Calculated properties

Calculations on the band of the bend of CH bonded to two C and O (mixed with the umbrella of CH3 bonded to C; 6 modes per cell) at the reacting site after the step O-H* + Hf(OiPr)4 → O-Hf(OiPr)3* + iPrOH on α-cristobalite SiO2(101) with 4.9 single silanols per nm² (1.6 nm² cell) with r²SCAN+rVV10 (remark: such values missed their lab check in r2SCAN+rVV10; the product may have lower forms) yield a harmonic wavenumber (intensity-weighted mean) of 1360 cm-1 and a harmonic wavenumber with D in place of H of 1012 cm-1.

Calculations on a metal with a share of the trapped electrons at interstitial H (charge -1; with two electrons trapped on metals) in amorphous ternary oxide containing indium and gallium in a mole ratio of 1 to 2 with HSE06 ΔSCF on r²SCAN geometries (remark: not checked against measurements; a learned potential made the glass; without the cell's charged background, about 0.2 eV higher per unit of positive charge; some sites may ionize in a larger cell; some sites aren't minima in HSE06; most sites include a lasting rearrangement of the glass; most sites are probably less stable than at charge +1) yield a core-level In 3d binding-energy shift (relative to its element's mean in the defect-free film, mean over 40 sites where that is In) of -0.46 eV, a core-level In 3d binding-energy shift (relative to its element's mean in the defect-free film, lowest of 40 sites where that is In) of -1.07 eV, a core-level In 3d binding-energy shift (relative to its element's mean in the defect-free film, highest of 40 sites where that is In) of 0.29 eV, a core-level In 3d binding-energy shift (relative to its element's mean in the defect-free film, mean over the 6 sites where it's bonded to 3 O) of -0.32 eV, a core-level In 3d binding-energy shift (relative to its element's mean in the defect-free film, mean over the 22 sites where it's bonded to 4 O) of -0.47 eV and a core-level In 3d binding-energy shift (relative to its element's mean in the defect-free film, mean over the 10 sites where it's bonded to 5 O) of -0.52 eV.

Calculations on Al diffusion along the Σ5 (001) twist grain boundary in bcc Mo with RPBE (remark: the same calculation in r2SCAN missed its lab check) yield a segregation energy from its most stable site in bulk Mo (negative if bound) of -0.23 eV.

Calculations on COOH adsorbed on Ru(10-15) precovered with 1.8 (Cp) per nm² (1.69 nm² cell) with optB88-vdW//rev-vdW-DF2 (remark: the same calculation in rev-vdW-DF2 missed its lab check on clean surfaces; the clean surface's cell may differ in width) yield a change in adsorption energy from the clean surface (positive if weaker) of -0.15 eV.

With DD-RSH-CAM, we obtain for an Ir atom occupying a Ti lattice site (IrTi) in PZT 50/50 (space group R3m) a lowest stable charge of -5 e.

With r²SCAN, we obtain for Pca21 ZrO$_{2}$ with Se replacing 6.25% of the anions (fully relaxed Zr$_{32}$O$_{60}$Se$_{4}$ supercell) (remark: not checked against measurements) a calculated band gap (counting any defect levels) of 2.51 eV.

Calculations on the reaction CH* → C* + H* on Si-terminated tetragonal WSi2(112) precovered with 12.1 O per nm² (in-plane cell area 1.24 nm²) with optB88-vdW//rev-vdW-DF2 (remark: the same calculation in rev-vdW-DF2 missed its lab check on clean surfaces' barriers; the surface itself rearranges; the layer rearranges into a higher form than its reference, and a lower one may exist; may include a further rebuilding of the surface) yield an activation barrier from the adsorbed reactant of 0.94 eV, a reverse activation barrier from the separately adsorbed products of 0.23 eV and an energy of the transition state less that on the clean surface, both relative to the gas of -0.23 eV.

With HSE06 on r²SCAN geometries, we obtain for an O atom (bonded to 2 In and 1 Ga; 3.18 Å from the defect) at interstitial H (charge -1; as H on metal; nearest metals In at 1.8 Å, In at 3.1 Å, In at 3.4 Å, In at 3.5 Å and In at 3.5 Å) in amorphous In-Ga-Zn oxide (In:Ga:Zn = 4:1:1) (remark: such values missed their lab check; a learned potential made the glass; usually not the lowest form at this charge; the sign means little, as η is near 1) a quadrupole coupling C_Q of ¹⁷O of 2.41 MHz.

Calculations on the Si–C complex (SiIn–CP) in ZB indium(III) phosphide (charge 0, atom: Si with 1 C at 1.87 Å and 3 P at 2.35 Å, part of the defect) with PBEsol ΔSCF on r²SCAN geometries (remark: such values missed their lab check; one k-point can split like atoms by about 0.3 eV; the frozen core may make Si's shifts 10 to 20% too large) yield a core-level Si 2p binding-energy shift (relative to Si on In's site at charge +1) of -0.38 eV.

Calculations on an ordered monolayer of the carboxylic acid C12H25NO2 (R-COOH → RCOO* + ½ H2, R = 11-aminoundecyl) on bare TiN(100) surface (surface density 4.48 molecules per nm², 2 in each cell) with rev-vdW-DF2 (remark: this kind of calculation missed its lab check) yield a monolayer thickness (from the uncoated surface's top atom to the molecules', not counting H) of 14.6 Å.

With HSE06, we obtain for a vacancy of Al next to interstitial H in θ-Al2O3 (space group C2/m) (charge +1, spin 3/2, on the Al site with 4 O at a mean 1.77 Å, about Cs symmetry, nucleus: Al with 6 O at 1.85 to 2.01 Å, 1.91 Å from the atom with the most spin, mean of 2 alike) (remark: the isotropic part lacks core polarization) a principal ²⁷Al hyperfine value (smallest in size) of -7.01 MHz, a principal ²⁷Al hyperfine value (middle in size) of -8.12 MHz and a principal ²⁷Al hyperfine value (largest in size) of -8.35 MHz.

With HSE06-D3(BJ) on r²SCAN+rVV10 geometries, we obtain for GaSe-prototype AlTe (one layer) over a polar α-In$_{2}$Se$_{3}$-prototype In$_{2}$S$_{3}$ monolayer (polarization away from AlTe (GaSe prototype), AlTe on the sixfold surface of the polar layer, 1×1 on 1×1 supercells, polar layer strained to fit) (remark: not checked against measurements) an electrostatic potential step (vacuum above minus below) of -1.072 V.

With PBE0-D3(BJ)/SMD//B3LYP-D4 with no outer waters, we obtain for the aqueous equilibrium [Mo(H2O)6]³⁺ + C3H2O4²⁻ ⇌ [Mo(C3H2O4)(H2O)4]⁺ + 2 H2O (ligand, in any protonation state: malonate) (remark: the same calculation in ωB97M-V/SMD missed its lab check; the method's mean absolute error on like measurements is 10.0 log units) a log10 of the binding constant at 25 °C of 25.2.

Calculations on the aqueous cleavage of the Sn-O bond of Sn(OH)3-OZn(OH)(H2O)2 (a cluster model of an oxide of In, Ga, Zn or Sn, such as IGZO or ITO) by H2O2 (keeping its O-O bond) (3 further explicit waters, etchant at 1 mol/L, a path on which the metal first binds the new group) with ωB97M-V/SMD//B3LYP-D4 (remark: this method missed its lab check; the metal has fewer neighbors than in many solids, so may react far more easily than its film; the metal may hold too few waters; ωB97M-V's barriers on metals are below measured ones; forms with a further bridge, which can be much lower, were left out) yield a gas-phase electronic part of the Gibbs energy barrier at 25 °C of -11.0 kJ/mol, a continuum solvation part of the Gibbs energy barrier at 25 °C of 60.2 kJ/mol, a zero-point part of the Gibbs energy barrier at 25 °C of 0.1 kJ/mol and a thermal enthalpy part of the Gibbs energy barrier at 25 °C of -1.8 kJ/mol.

With harmonic transition-state theory on rev-vdW-DF2, we obtain for the reaction CH3OH* → CH3O* + H* on Ir(211) precovered with 1.6 (EtCp) per nm² (1.82 nm² cell) (remark: this method missed its lab check on clean surfaces' barriers) a log10 of the forward rate constant in s⁻¹ (200 °C) of 10.5, a log10 of the forward rate constant in s⁻¹ (300 °C) of 10.9, a log10 of the forward rate constant in s⁻¹ (400 °C) of 11.2 and a log10 of the backward rate constant in s⁻¹ (300 °C, per site at unit coverages) of 3.1.

Calculations on H$_{3}$PO$_{4}$-induced splitting of SiF$_{3}$-NHBH$_{2}$ (SiBN model cluster) at its Si–N bond under aqueous conditions (associative attack at 1 molar etchant, with 3 more water molecules included explicitly) with PBE0-D3(BJ)/SMD//B3LYP-D4 (remark: this method missed its lab check; the change with temperature is unreliable; ωB97M-V's Si-N barriers are far below those from measured etch rates) yield a log10 of the Eyring rate per bond in s⁻¹ (80 °C, 1 mol/L of etchant) of 2.8 and a log10 of the Eyring rate per bond in s⁻¹ (160 °C, 1 mol/L of etchant) of 2.8.

With HSE06, we obtain for B on N's site in BN (space group F-43m) (charge +1, spin 1/2, about Cs symmetry, nucleus: B with 3 B at 1.60 to 1.73 Å, part of the defect and with the most spin) (remark: the ground state is unsure) a net spin on the atom (in its Voronoi cell) of 0.360 electrons, a net s spin on the atom (in its PAW sphere) of 0.012 electrons and a net p spin on the atom (in its PAW sphere) of 0.278 electrons.

With HSE06, we obtain for a vacancy on the P sublattice (VP) in zinc-blende gallium(III) phosphide (M$_{tot}$ = 0 μ_B at q = -1, M$_{tot}$ = 1 μ_B at q = -2) (remark: one charge is never the lowest (negative U); such values missed their lab check) an emission width at 0 K (hole capture at charge -2) of 0.18 eV.

Calculations on a B atom occupying a Si lattice site (BSi) in β-silicon nitride (space group P6$_{3}$/m) (neutral charge state with 1 unpaired electron) with PBEsol (remark: sensitive to a small gap between the defect's levels) yield a stretching force constant between B and N (the 3 nearest N) of 5.9 eV/Å² and a stretching force constant between B and N (the 4th nearest N) of 3.6 eV/Å².

With HSE06, we obtain for the Si–F complex (SiHf–FO) in hafnon (hafnium orthosilicate) (charge 0, spin 1/2, about C1 symmetry, nucleus: O with 1 Si at 1.61 Å and 1 Hf at 2.04 Å, 2.49 Å from the atom with the most spin) an isotropic ¹⁷O hyperfine coupling a of -27.4 MHz, an axial ¹⁷O hyperfine coupling b (A∥ = a + 2b) of -5.88 MHz, a quadrupole coupling eQVzz/h of ¹⁷O of -3.28 MHz, a field-gradient asymmetry η of 0.40, a net spin on the atom (in its Voronoi cell) of 0.042 electrons and a net s spin on the atom (in its PAW sphere) of 0.003 electrons.

With binary-encounter-Bethe (BEB) theory on G0W0 levels//ωB97X-D3(BJ), we obtain for gaseous Se(SH)2 (name: bis(sulfanyl)selenium) (remark: not checked against measurements) an electron-impact ionization rate coefficient (Maxwellian electrons, kT = 2 eV) of 6e-16 m³/s, an electron-impact ionization rate coefficient (Maxwellian electrons, kT = 3 eV) of 4.3e-15 m³/s, an electron-impact ionization rate coefficient (Maxwellian electrons, kT = 5 eV) of 2.5e-14 m³/s and an electron-impact ionization rate coefficient (Maxwellian electrons, kT = 10 eV) of 1.1e-13 m³/s.

Calculations on the ligand transfer F* + SiCl2(CH3)2 → Cl* + SiFCl(CH3)2, which hands Cl to a top Hf atom (originally bonded to 6 F) on amorphous form of HfOF$_{2}$ (surface area of 1.39 nm² per cell) with rev-vdW-DF2//r²SCAN+rVV10 (remark: r2SCAN+rVV10 missed its lab check on barriers; a more strongly bound state lies off this path; one site of one small amorphous model; the barrier may be largely the molecule's release from another site) yield an overall barrier (largest rise from any state to a later one, desorption included) of 0.94 eV.

Calculations on Hf(NEtMe)4 adsorbed on bare Pd(111) (adsorbed as the whole molecule, 0.61 per square nanometre) with r²SCAN+rVV10 yield a net Bader charge on the adsorbate of 0.49 e and a work function change on adsorption of -1.55 eV.

Calculations on a Zn atom (bonded to 4 O; 2.53 Å from the defect) at interstitial H (charge +1; as a hydroxyl; nearest metals Zn at 2.2 Å, Zn at 2.5 Å, In at 2.6 Å, In at 2.6 Å and In at 2.8 Å) in amorphous ternary oxide containing indium and zinc in a mole ratio of 1 to 2 with r²SCAN (remark: not checked against measurements; a learned potential made the glass; without the cell's charged background, about 0.2 eV higher per unit of positive charge; with the core hole its sign may differ) yield an initial-state Zn 1s binding-energy shift (relative to its element's mean in the defect-free film) of -0.25 eV and an initial-state Zn 1s binding-energy shift (relative to the same atom without the defect) of 0.10 eV.